Calculated properties

| Crystal | Space group | Functional | Result | lab value |
|---|---|---|---|---|
| monoclinic Ti3Mn2LiO8 | #12 | DFT (r2SCAN) | calculated density 4.08 g cm⁻³; energy above the lowest-energy combination of other phases 131 meV/atom; cohesive energy (E_coh) 5.92 eV/atom | - |
| monoclinic MnCoBa2O6 | #13 | r²SCAN+U | calculated density 5.95 g cm⁻³; energy above the lowest-energy combination of other phases 3 meV/atom | - |
| trigonal TaUCa4O9 | #158 | DFT (r2SCAN) | calculated density 5.64 g cm⁻³; cohesive energy (E_coh) 6.53 eV/atom | - |
| NaBaSb | P4/nmm | DFT (r2SCAN) | calculated density 4.39 g cm⁻³; energy above the lowest-energy combination of other phases 21 meV/atom; cohesive energy (E_coh) 2.94 eV/atom | - |
| rhombohedral Si5Br12 | #146 | r²SCAN+D4 | calculated density 3.36 g cm⁻³; energy above the lowest-energy combination of other phases 19 meV/atom | - |
| tetragonal Ru4RbO8 | #87 | r²SCAN+rVV10 | calculated density 6.65 g cm⁻³; energy above the lowest-energy combination of other phases -37 meV/atom; cohesive energy (E_coh) 5.17 eV/atom; electronic DOS g(E_F) 0.30 per eV per atom | - |
| rhombohedral TaLiO2 | #160 | DFT (r2SCAN) | calculated density 9.52 g cm⁻³; energy above the lowest-energy combination of other phases 26 meV/atom; cohesive energy (E_coh) 6.36 eV/atom | - |
| CaSn2 | Cmcm | DFT (r2SCAN) | calculated density 5.55 g cm⁻³; energy above the lowest-energy combination of other phases 121 meV/atom; cohesive energy (E_coh) 3.30 eV/atom; electronic DOS g(E_F) 0.56 per eV per atom | - |
| monoclinic Co2CsF7 | #13 | r²SCAN+U | calculated density 4.29 g cm⁻³ | - |
| orthorhombic arsenic trioxide | #43 | r²SCAN+rVV10 | calculated density 3.96 g cm⁻³; energy above the lowest-energy combination of other phases 55 meV/atom; cohesive energy (E_coh) 4.18 eV/atom | As2O3 (arsenolite, Fd-3m): density = 3.865 g/cm³ (X-ray density); As2O3 (arsenolite, Fd-3m): cohesive energy = 4.1007 eV per atom (0 K) |
| rhombohedral ScTmNa2O4 | #166 | DFT (r2SCAN) | calculated density 5.42 g cm⁻³; energy above the lowest-energy combination of other phases 21 meV/atom | - |
| orthorhombic Mn12F23 | #44 | r²SCAN+U+rVV10 | calculated density 3.93 g cm⁻³ | - |
| rhombohedral RhSrF6 | #166 | DFT (r2SCAN) | calculated density 4.81 g cm⁻³; energy above the lowest-energy combination of other phases -57 meV/atom; cohesive energy (E_coh) 4.28 eV/atom | - |
| hexagonal Cu4NiY | #187 | DFT (r2SCAN) | calculated density 7.83 g cm⁻³; energy above the lowest-energy combination of other phases -5 meV/atom; cohesive energy (E_coh) 4.28 eV/atom; electronic DOS g(E_F) 0.53 per eV per atom | - |
| cubic In3HgAu2 | #224 | DFT (r2SCAN) | calculated density 11.01 g cm⁻³; energy above the lowest-energy combination of other phases 21 meV/atom; cohesive energy (E_coh) 2.65 eV/atom; electronic DOS g(E_F) 0.32 per eV per atom | - |
| orthorhombic MnK2Se2 | #72 | r²SCAN+rVV10 | calculated density 3.29 g cm⁻³; energy above the lowest-energy combination of other phases -37 meV/atom; cohesive energy (E_coh) 3.43 eV/atom | - |
| FeMoBr6 | Cc | r²SCAN+rVV10 | calculated density 4.73 g cm⁻³; energy above the lowest-energy combination of other phases -11 meV/atom; cohesive energy (E_coh) 3.21 eV/atom | - |
| triclinic LiCs2P7 | #1 | DFT (r2SCAN) | calculated density 2.50 g cm⁻³; energy above the lowest-energy combination of other phases 50 meV/atom; cohesive energy (E_coh) 3.13 eV/atom | - |
| monoclinic Mn3Cu2O8 | #12 | DFT (r2SCAN) | calculated density 4.87 g cm⁻³; energy above the lowest-energy combination of other phases 64 meV/atom; cohesive energy (E_coh) 4.65 eV/atom; electronic DOS g(E_F) 0.02 per eV per atom | density = 5.23 g/cm³ (monoclinic, single crystal, directly measured density, not X-ray) |
| monoclinic PbCoTe2O6 | #4 | r²SCAN+U | calculated density 6.47 g cm⁻³ | - |
| cubic Ag4KAsO4 | #216 | DFT (r2SCAN) | calculated density 6.04 g cm⁻³; energy above the lowest-energy combination of other phases 104 meV/atom; cohesive energy (E_coh) 3.47 eV/atom | - |
| Hf3CoN | Cmcm | r²SCAN+rVV10 | calculated density 13.18 g cm⁻³; energy above the lowest-energy combination of other phases -23 meV/atom; cohesive energy (E_coh) 7.01 eV/atom; electronic DOS g(E_F) 0.36 per eV per atom | - |
| rhombohedral VMn2NiO6 | #146 | r²SCAN+rVV10 | calculated density 5.43 g cm⁻³; energy above the lowest-energy combination of other phases 30 meV/atom; cohesive energy (E_coh) 5.49 eV/atom; electronic DOS g(E_F) 0.20 per eV per atom | - |
| tetragonal ReV2O6 | #136 | DFT (r2SCAN) | calculated density 6.86 g cm⁻³; energy above the lowest-energy combination of other phases 15 meV/atom; cohesive energy (E_coh) 6.07 eV/atom; electronic DOS g(E_F) 0.34 per eV per atom | - |
| rock-salt titanium monoxide | - | DFT (PBE) | calculated density 5.41 g cm⁻³; cohesive energy (E_coh) 6.48 eV/atom; electronic DOS g(E_F) 0.63 per eV per atom | density = 4.93 g/cm³ (NaCl type, vacancies on both sublattices), cohesive energy = 6.4335 eV per atom (cubic, 0 K) |
| ganomalite (MnPb9Ca5Si9O33) | - | DFT (r2SCAN) | calculated density 5.67 g cm⁻³; energy above the lowest-energy combination of other phases 1 meV/atom; cohesive energy (E_coh) 5.64 eV/atom | density = 5.69 g/cm³ (ganomalite, calculated from unit cell, X-ray cell) |
| orthorhombic Nb3LiO6 | #71 | r²SCAN+D4 | calculated density 5.42 g cm⁻³; electronic DOS g(E_F) 0.142 per eV per atom | - |
| La4CoO8 | Cmmm | r²SCAN+U | calculated density 6.88 g cm⁻³; energy above the lowest-energy combination of other phases 65 meV/atom | - |
| YBiTe3 | P3m1 | rev-vdW-DF2 | calculated density 6.49 g cm⁻³; energy above the lowest-energy combination of other phases 28 meV/atom | YBiTe3 (Bi2Te2S type, R-3m): density = 6.78 g/cm³ (directly measured density) |
| HoPd4Au2Tl | I4/mmm | vdW-DF3-opt2 | calculated density 14.24 g cm⁻³; energy above the lowest-energy combination of other phases 18 meV/atom; electronic DOS g(E_F) 0.17 per eV per atom | - |
| monoclinic sodium hexachlorotitanate(III) | #14 | DFT (PBE) | calculated density 2.28 g cm⁻³; energy above the lowest-energy combination of other phases 28 meV/atom; cohesive energy (E_coh) 3.46 eV/atom | - |
| rhombohedral platinum(II) iodide | #148 | r²SCAN+rVV10 | calculated density 6.69 g cm⁻³; cohesive energy (E_coh) 3.09 eV/atom | PtI2 (P21/c): density = 7.65 g/cm³; PtI2 (phase not stated): cohesive energy = 2.87 eV per atom (heats of formation) |